SrIn5 (#191), (10-10) surface plane, 13.4 Å thick film by hybrid DFT (HSE06) => work function 3.99 eV
CoNi5Ga2 (#139) by DFT-PBEsol => K_MCA (> 0 for an easy axis) 1.236 MJ/m³, orbital moment of the most magnetic element 0.109 Bohr magnetons, ΔE_mix vs. Pm-3m Co3Ga and Pm-3m Ni3Ga 14.06 meV atom⁻¹, Poisson's ratio from the Hill-averaged bulk and shear moduli 0.325, longitudinal acoustic velocity (polycrystalline average) 5.828 km s⁻¹, vt (polycrystal) 2.970 km s⁻¹
ordered In0.5Sc0.5N (#26), neutral In antisite on the Sc site (InSc), supercell size: 32 atoms by DFT-PBEsol => calculated maximum gap around the Fermi energy 1.604 eV, calculated E_gap (HOMO-LUMO) 1.604 eV
BeZnTe2 (#8), neutral vacant Te site (VTe) (site 1 of 4), 32-atom simulation cell, with respect to the elemental phases by hybrid DFT (HSE06) (remark: doubtful: it includes the strain energy of another functional's geometry) => ΔEf 3.53 eV
AuIn4Sb (#166), (11-20) surface plane, 6.9 Å thick film by hybrid DFT (HSE06) => electronic DOS in a window of about ±0.2 eV centered on the Fermi energy 0.383 states/eV per atom
BaInTaO5 (#15) by HSE12s => calculated smallest direct gap 4.536 eV
MgPb2Se3 (P-3m1), (10-10) surface, 7.2 Å film by GW (G₀W₀@r2SCAN) => calculated band gap 2.12 eV
ordered Cd0.5Zn0.5S0.5Se0.5 (#31), (100) surface plane, 8.1 Å thick film by DFT (r2SCAN) => γ_surf 0.38 J m⁻²
Ba2Pt6SiAs (#166), (11-20) surface plane, 6.7 Å thick film by hybrid DFT (HSE06) => electronic DOS in a window of about ±0.2 eV centered on the Fermi energy 0.399 states/eV per atom
Ga3Al3Sb2PAs3 (#8), (010) surface plane, 18.4 Å thick film by DFT (r2SCAN) => calculated band gap 1.02 eV
Sc2SbBi (Pbcm) by DFT-PBEsol => electronic DOS in a window of about ±0.4 eV centered on the Fermi energy 0.296 states/eV per atom
ordered MoS0.5Se1.5 (#26) by DFT (LDA) => calculated smallest direct gap 1.337 eV